Calculated properties

orthorhombic Li2Pd3Au7 (Fmmm, orthorhombic) by r²SCAN+rVV10 -> volumetric mass density 14.93 g/cm³, energy above the convex hull of competing phases 27 meV per atom, cohesive energy 3.87 eV per atom, DOS at the Fermi level 0.30 per eV per atom
tetragonal Ag2MgSiSe4 (I-42m, tetragonal) by r²SCAN+rVV10 -> volumetric mass density 4.89 g/cm³, energy above the convex hull of competing phases 55 meV per atom, cohesive energy 3.55 eV per atom
hexagonal Fe3InSn2 (P6/mmm, hexagonal) by r2SCAN -> volumetric mass density 7.94 g/cm³, energy above the convex hull of competing phases 50 meV per atom, cohesive energy 3.77 eV per atom, DOS at the Fermi level 0.40 per eV per atom
orthorhombic Sr3Ag (Pnma, orthorhombic) by r2SCAN -> volumetric mass density 3.58 g/cm³, energy above the convex hull of competing phases 0 meV per atom, cohesive energy 2.21 eV per atom, DOS at the Fermi level 0.81 per eV per atom
Na2PbO2 (Pbcn) by r²SCAN+rVV10 -> volumetric mass density 5.62 g/cm³, energy above the convex hull of competing phases -29 meV per atom, cohesive energy 3.68 eV per atom
MgO (Fm-3m) by r²SCAN+rVV10 -> volumetric mass density 3.62 g/cm³, energy above the convex hull of competing phases -1578 meV per atom, cohesive energy 5.36 eV per atom; vs measured: density 3.584 g/cm³ (rock salt, 298 K, X-ray density), cohesive energy 1000 kJ/mol (enthalpy of atomization)
orthorhombic Zr3RhN (Cmcm, orthorhombic) by r2SCAN -> volumetric mass density 7.70 g/cm³, energy above the convex hull of competing phases -6 meV per atom, cohesive energy 6.66 eV per atom, DOS at the Fermi level 0.52 per eV per atom
monoclinic Ge3WO6 (C2/c, monoclinic) by r²SCAN+rVV10 -> volumetric mass density 5.43 g/cm³, energy above the convex hull of competing phases 154 meV per atom, cohesive energy 5.41 eV per atom
monoclinic HfVO4 (P2/c, monoclinic) by r²SCAN+U -> volumetric mass density 7.90 g/cm³, energy above the convex hull of competing phases 13 meV per atom
2H-WS2 (P63/mmc, hexagonal) by r²SCAN+rVV10 -> volumetric mass density 7.58 g/cm³, energy above the convex hull of competing phases -916 meV per atom, cohesive energy 5.77 eV per atom; vs measured: density 7.5 g/cm³ (hexagonal, 298 K), cohesive energy 5.78 eV per atom
Zr2TlN MAX phase by HSE06 -> volumetric mass density 9.52 g/cm³, energy above the convex hull of competing phases -31 meV per atom; vs measured: density 9.6 g/cm³ (M2AX (211 MAX phase), theoretical density from lattice parameters)
trigonal Y2AuGa3 (P3m1, trigonal) by PBEsol -> volumetric mass density 8.03 g/cm³, energy above the convex hull of competing phases 15 meV per atom, DOS at the Fermi level 0.24 per eV per atom
orthorhombic Mg3Ag3Ga8 (Immm, orthorhombic) by r2SCAN -> volumetric mass density 6.35 g/cm³, energy above the convex hull of competing phases 23 meV per atom, cohesive energy 2.69 eV per atom, DOS at the Fermi level 0.20 per eV per atom
LiSiB (P63mc) by r2SCAN -> volumetric mass density 2.45 g/cm³, energy above the convex hull of competing phases 110 meV per atom, cohesive energy 4.25 eV per atom
monoclinic TiSi2O6 (C2/c, monoclinic) by r2SCAN -> volumetric mass density 3.17 g/cm³, energy above the convex hull of competing phases 24 meV per atom, cohesive energy 6.55 eV per atom
rhombohedral NbW2C2 (R-3m, rhombohedral) by r2SCAN -> volumetric mass density 13.45 g/cm³, energy above the convex hull of competing phases 116 meV per atom, cohesive energy 7.74 eV per atom, DOS at the Fermi level 0.38 per eV per atom